First-principles data

* Ir2Ni [Fmmm]: PBEsol density of states within about 0.4 eV of the Fermi energy 1.305 states/eV per atom